{"compound": "Ta4Nb3", "space_group": "P6/mmm, hexagonal", "method": "PBEsol+DMFT", "largest lasting moment of a d shell in the paramagnet [μB]": 0.058, "largest instantaneous moment of a d shell [μB]": 1.720, "mass enhancement of the quasiparticles": 1.029}
{"compound": "TiRuPtAl", "space_group": "I-4m2, tetragonal", "method": "PBEsol+DMFT", "largest lasting moment of a d shell in the paramagnet [μB]": 0.069, "largest instantaneous moment of a d shell [μB]": 1.523, "mass enhancement of the quasiparticles": 1.115}
{"compound": "ErMnIr4", "space_group": "F-43m, cubic", "system": "using the ErMnCo4 cell parameters", "method": "PBEsol+DMFT", "largest lasting moment of a d shell in the paramagnet [μB]": 3.736, "largest instantaneous moment of a d shell [μB]": 3.860}
{"compound": "Sc3Ru2Tl", "space_group": "P4/mmm", "method": "PBEsol+DMFT", "largest lasting moment of a d shell in the paramagnet [μB]": 0.063, "largest instantaneous moment of a d shell [μB]": 1.445, "mass enhancement of the quasiparticles": 1.051}
{"compound": "Ta2VFe3", "space_group": "R-3m, rhombohedral", "method": "PBEsol+DMFT", "largest lasting moment of a d shell in the paramagnet [μB]": 0.656, "largest instantaneous moment of a d shell [μB]": 1.911, "mass enhancement of the quasiparticles": 1.546}
{"compound": "Nb2RuAl3", "space_group": "P6_3/mmc, hexagonal", "method": "PBEsol+DMFT", "largest lasting moment of a d shell in the paramagnet [μB]": 0.147, "largest instantaneous moment of a d shell [μB]": 1.752, "mass enhancement of the quasiparticles": 1.131}
{"compound": "YCoC", "space_group": "P4_2/mmc, tetragonal", "method": "PBEsol+DMFT", "largest lasting moment of a d shell in the paramagnet [μB]": 0.687, "largest instantaneous moment of a d shell [μB]": 1.547, "mass enhancement of the quasiparticles": 2.361}
{"compound": "A15 Mo3Si", "space_group": "Pm-3n", "method": "PBEsol+DMFT", "largest lasting moment of a d shell in the paramagnet [μB]": 0.053, "largest instantaneous moment of a d shell [μB]": 1.740, "mass enhancement of the quasiparticles": 1.093}
{"compound": "A15 Mo3Sn", "method": "PBEsol+DMFT", "largest lasting moment of a d shell in the paramagnet [μB]": 0.064, "largest instantaneous moment of a d shell [μB]": 1.767, "mass enhancement of the quasiparticles": 1.120}
{"compound": "VAg2", "space_group": "Cmcm, orthorhombic", "method": "PBEsol+DMFT", "remark": "not the ground state", "largest lasting moment of a d shell in the paramagnet [μB]": 2.722, "largest instantaneous moment of a d shell [μB]": 3.102}
{"compound": "VSe2", "space_group": "R3m", "system": "at 4 GPa", "method": "PBEsol+DMFT", "largest lasting moment of a d shell in the paramagnet [μB]": 0.531, "largest instantaneous moment of a d shell [μB]": 1.865, "mass enhancement of the quasiparticles": 1.534}
{"compound": "CoCN2", "space_group": "P63/mmc", "system": "-1% biaxial strain in the (0001) plane", "method": "PBEsol+DMFT", "largest lasting moment of a d shell in the paramagnet [μB]": 0.360, "largest instantaneous moment of a d shell [μB]": 1.355, "mass enhancement of the quasiparticles": 1.732}
{"compound": "FePTe", "space_group": "P2_1/c, monoclinic", "method": "PBEsol+DMFT", "largest lasting moment of a d shell in the paramagnet [μB]": 0.037, "largest instantaneous moment of a d shell [μB]": 1.574}
{"compound": "NbCdBr4", "space_group": "C2/m, monoclinic", "method": "PBEsol+DMFT", "largest lasting moment of a d shell in the paramagnet [μB]": 1.995, "largest instantaneous moment of a d shell [μB]": 2.423}
{"compound": "Ba2RuTlO6", "space_group": "Fm-3m, cubic", "method": "PBEsol+DMFT", "remark": "not the ground state", "largest lasting moment of a d shell in the paramagnet [μB]": 2.395, "largest instantaneous moment of a d shell [μB]": 2.708}
{"compound": "MnCN2", "space_group": "P-6m2, hexagonal", "method": "PBEsol+DMFT", "largest lasting moment of a d shell in the paramagnet [μB]": 4.730, "largest instantaneous moment of a d shell [μB]": 4.758}